{"compound": "pseudomorphic Cu/Ir(111)", "method": "rev-vdW-DF2", "remark": "the same calculation in r2SCAN+rVV10 missed its lab check on wetting", "energy cost per film atom of growing monolayer 1 from strain-free bulk metal (negative when wetting is favoured) [eV]": -0.21, "energy per atom to add ML 2, referenced to strain-free bulk metal [eV]": -0.02, "energy per atom to add ML 3, referenced to strain-free bulk metal [eV]": 0.06, "change in surface free energy from the first ML at 0 K, with the metal chemical potential set to the bulk metal [J/m²]": -0.53, "Eb per atom at 1 ML vs. free atoms (positive = bound) [eV]": 3.81, "energy of the substrate-capped first monolayer relative to the uncapped overlayer, per film atom [eV]": 0.39}
{"compound": "pseudomorphic Rh/W(110)", "method": "RPBE", "remark": "the same calculation in r2SCAN+rVV10 missed its lab check on wetting", "energy cost per film atom of growing monolayer 1 from strain-free bulk metal (negative when wetting is favoured) [eV]": -0.86, "energy per atom to add ML 2, referenced to strain-free bulk metal [eV]": 0.47, "energy per atom to add ML 3, referenced to strain-free bulk metal [eV]": 0.18, "change in surface free energy from the first ML at 0 K, with the metal chemical potential set to the bulk metal [J/m²]": -1.91, "Eb per atom at 1 ML vs. free atoms (positive = bound) [eV]": 5.85, "energy of the substrate-capped first monolayer relative to the uncapped overlayer, per film atom [eV]": 0.97}
{"compound": "pseudomorphic Fe on Mo(100)", "method": "RPBE", "remark": "the same calculation in r2SCAN+rVV10 missed its lab check on wetting", "energy cost per film atom of growing monolayer 1 from strain-free bulk metal (negative when wetting is favoured) [eV]": -0.16, "energy per atom to add ML 2, referenced to strain-free bulk metal [eV]": -0.03, "energy per atom to add ML 3, referenced to strain-free bulk metal [eV]": 0.06, "change in surface free energy from the first ML at 0 K, with the metal chemical potential set to the bulk metal [J/m²]": -0.26, "Eb per atom at 1 ML vs. free atoms (positive = bound) [eV]": 4.43, "energy of the substrate-capped first monolayer relative to the uncapped overlayer, per film atom [eV]": 0.50}
{"compound": "pseudomorphic Ru on clean TaC(100)", "method": "r2SCAN+rVV10", "remark": "this method missed its lab check on wetting", "energy cost per film atom of growing monolayer 1 from strain-free bulk metal (negative when wetting is favoured) [eV]": 1.11, "energy per atom to add ML 2, referenced to strain-free bulk metal [eV]": 0.47, "energy per atom to add ML 3, referenced to strain-free bulk metal [eV]": 0.28, "change in surface free energy from the first ML at 0 K, with the metal chemical potential set to the bulk metal [J/m²]": 1.80, "Eb per atom at 1 ML vs. free atoms (positive = bound) [eV]": 5.56}
{"compound": "pseudomorphic Nb/V(100)", "method": "r2SCAN+rVV10", "remark": "this method missed its lab check on wetting; the slab's magnetism may be an artefact", "energy cost per film atom of growing monolayer 1 from strain-free bulk metal (negative when wetting is favoured) [eV]": -0.11, "energy per atom to add ML 2, referenced to strain-free bulk metal [eV]": 0.46, "energy per atom to add ML 3, referenced to strain-free bulk metal [eV]": 0.19, "change in surface free energy from the first ML at 0 K, with the metal chemical potential set to the bulk metal [J/m²]": -0.20, "Eb per atom at 1 ML vs. free atoms (positive = bound) [eV]": 6.87, "energy of the substrate-capped first monolayer relative to the uncapped overlayer, per film atom [eV]": 0.47}
{"compound": "pseudomorphic Al/Pd(111)", "method": "r2SCAN+rVV10", "remark": "this method missed its lab check on wetting; the program warned about an electronic state; the slab's magnetism may be an artefact", "energy cost per film atom of growing monolayer 1 from strain-free bulk metal (negative when wetting is favoured) [eV]": -1.07, "energy per atom to add ML 2, referenced to strain-free bulk metal [eV]": -0.13, "energy per atom to add ML 3, referenced to strain-free bulk metal [eV]": 0.06, "change in surface free energy from the first ML at 0 K, with the metal chemical potential set to the bulk metal [J/m²]": -2.61, "Eb per atom at 1 ML vs. free atoms (positive = bound) [eV]": 4.81, "energy of the substrate-capped first monolayer relative to the uncapped overlayer, per film atom [eV]": -0.79}
{"compound": "pseudomorphic Ta on clean ZrN(100)", "method": "r2SCAN+rVV10", "remark": "this method missed its lab check on wetting", "energy cost per film atom of growing monolayer 1 from strain-free bulk metal (negative when wetting is favoured) [eV]": 1.45, "energy per atom to add ML 2, referenced to strain-free bulk metal [eV]": -0.46, "energy per atom to add ML 3, referenced to strain-free bulk metal [eV]": -0.29, "change in surface free energy from the first ML at 0 K, with the metal chemical potential set to the bulk metal [J/m²]": 2.21, "Eb per atom at 1 ML vs. free atoms (positive = bound) [eV]": 6.86}
{"compound": "pseudomorphic Al/Au(100)", "method": "r2SCAN+rVV10", "remark": "this method missed its lab check on wetting", "energy cost per film atom of growing monolayer 1 from strain-free bulk metal (negative when wetting is favoured) [eV]": -0.23, "energy per atom to add ML 2, referenced to strain-free bulk metal [eV]": -0.18, "energy per atom to add ML 3, referenced to strain-free bulk metal [eV]": 0.07, "change in surface free energy from the first ML at 0 K, with the metal chemical potential set to the bulk metal [J/m²]": -0.43, "Eb per atom at 1 ML vs. free atoms (positive = bound) [eV]": 3.96, "energy of the substrate-capped first monolayer relative to the uncapped overlayer, per film atom [eV]": -0.73}
{"compound": "pseudomorphic Al/Mo(100)", "method": "RPBE", "remark": "the same calculation in r2SCAN+rVV10 missed its lab check on wetting", "energy cost per film atom of growing monolayer 1 from strain-free bulk metal (negative when wetting is favoured) [eV]": -1.54, "energy per atom to add ML 2, referenced to strain-free bulk metal [eV]": 0.13, "energy per atom to add ML 3, referenced to strain-free bulk metal [eV]": -0.18, "change in surface free energy from the first ML at 0 K, with the metal chemical potential set to the bulk metal [J/m²]": -2.44, "Eb per atom at 1 ML vs. free atoms (positive = bound) [eV]": 4.69, "energy of the substrate-capped first monolayer relative to the uncapped overlayer, per film atom [eV]": 1.76}
{"compound": "pseudomorphic Ru on bare ZrN(100)", "method": "r2SCAN+rVV10", "remark": "this method missed its lab check on wetting", "energy cost per film atom of growing monolayer 1 from strain-free bulk metal (negative when wetting is favoured) [eV]": 1.60, "change in surface free energy from the first ML at 0 K, with the metal chemical potential set to the bulk metal [J/m²]": 2.45, "Eb per atom at 1 ML vs. free atoms (positive = bound) [eV]": 5.07}
{"compound": "pseudomorphic Pt on clean TaC(100)", "method": "PBEsol", "remark": "the same calculation in r2SCAN+rVV10 missed its lab check on wetting", "energy cost per film atom of growing monolayer 1 from strain-free bulk metal (negative when wetting is favoured) [eV]": 0.51, "energy per atom to add ML 2, referenced to strain-free bulk metal [eV]": 0.13, "energy per atom to add ML 3, referenced to strain-free bulk metal [eV]": 0.15, "change in surface free energy from the first ML at 0 K, with the metal chemical potential set to the bulk metal [J/m²]": 0.82}
{"compound": "pseudomorphic Zn on clean TiC(100)", "method": "r2SCAN+rVV10", "remark": "this method missed its lab check on wetting", "energy cost per film atom of growing monolayer 1 from strain-free bulk metal (negative when wetting is favoured) [eV]": 0.13, "energy per atom to add ML 2, referenced to strain-free bulk metal [eV]": -0.10, "energy per atom to add ML 3, referenced to strain-free bulk metal [eV]": -0.03, "change in surface free energy from the first ML at 0 K, with the metal chemical potential set to the bulk metal [J/m²]": 0.23, "Eb per atom at 1 ML vs. free atoms (positive = bound) [eV]": 1.55}
{"compound": "pseudomorphic Ag/Ta(100)", "method": "rev-vdW-DF2", "remark": "the same calculation in r2SCAN+rVV10 missed its lab check on wetting", "energy cost per film atom of growing monolayer 1 from strain-free bulk metal (negative when wetting is favoured) [eV]": -0.51, "energy per atom to add ML 2, referenced to strain-free bulk metal [eV]": -0.16, "energy per atom to add ML 3, referenced to strain-free bulk metal [eV]": 0.06, "change in surface free energy from the first ML at 0 K, with the metal chemical potential set to the bulk metal [J/m²]": -0.75, "Eb per atom at 1 ML vs. free atoms (positive = bound) [eV]": 3.27, "energy of the substrate-capped first monolayer relative to the uncapped overlayer, per film atom [eV]": 2.26}
{"compound": "pseudomorphic Ir/Zn(0001)", "method": "rev-vdW-DF2", "remark": "the same calculation in r2SCAN+rVV10 missed its lab check on wetting", "energy cost per film atom of growing monolayer 1 from strain-free bulk metal (negative when wetting is favoured) [eV]": 0.67, "energy per atom to add ML 2, referenced to strain-free bulk metal [eV]": 0.35, "energy per atom to add ML 3, referenced to strain-free bulk metal [eV]": 0.08, "change in surface free energy from the first ML at 0 K, with the metal chemical potential set to the bulk metal [J/m²]": 1.80, "Eb per atom at 1 ML vs. free atoms (positive = bound) [eV]": 7.04, "energy of the substrate-capped first monolayer relative to the uncapped overlayer, per film atom [eV]": -0.63}
{"compound": "pseudomorphic Mg/Ta(100)", "method": "PBEsol", "remark": "the same calculation in r2SCAN+rVV10 missed its lab check on wetting", "energy cost per film atom of growing monolayer 1 from strain-free bulk metal (negative when wetting is favoured) [eV]": -0.78, "energy per atom to add ML 2, referenced to strain-free bulk metal [eV]": 0.01, "energy per atom to add ML 3, referenced to strain-free bulk metal [eV]": 0.01, "change in surface free energy from the first ML at 0 K, with the metal chemical potential set to the bulk metal [J/m²]": -1.16, "Eb per atom at 1 ML vs. free atoms (positive = bound) [eV]": 2.50, "energy of the substrate-capped first monolayer relative to the uncapped overlayer, per film atom [eV]": 2.67}
{"compound": "pseudomorphic Ta on Ir(110)", "method": "r2SCAN+rVV10", "remark": "this method missed its lab check on wetting", "energy cost per film atom of growing monolayer 1 from strain-free bulk metal (negative when wetting is favoured) [eV]": -1.13, "energy per atom to add ML 2, referenced to strain-free bulk metal [eV]": 0.45, "energy per atom to add ML 3, referenced to strain-free bulk metal [eV]": 0.12, "change in surface free energy from the first ML at 0 K, with the metal chemical potential set to the bulk metal [J/m²]": -1.74, "Eb per atom at 1 ML vs. free atoms (positive = bound) [eV]": 9.43, "energy of the substrate-capped first monolayer relative to the uncapped overlayer, per film atom [eV]": -0.65}